Calculated properties

## B substituting for one Sc atom at a depth of 0.2 Å in Al/Sc-terminated Al3Sc(111), relaxed B position: off-site
rev-vdW-DF2 results
remark: metastable, as a structure with a displaced host atom lies lower
height h of B above the top atoms of the bare surface: -1.01 Å
off-centre displacement of the boron atom: 1.71 Å
d_min(B–Al): 2.09 Å
d_min(B–Sc): 2.46 Å
Bader effective charge of B: -2.71 e
maximum displacement of the host atoms: 0.16 Å

## B substituting for one Si atom at a depth of 3.1 Å in Si-terminated C54 TiSi2(111), c > b > a cell setting, B does not stay on the site when relaxed
rev-vdW-DF2 results
remark: the clean surface is partly reconstructed
height h of B above the top atoms of the bare surface: -2.45 Å
off-centre displacement of the boron atom: 1.24 Å
d_min(B–Si): 2.04 Å
d_min(B–Ti): 2.44 Å
Bader effective charge of B: -1.44 e
maximum displacement of the host atoms: 0.26 Å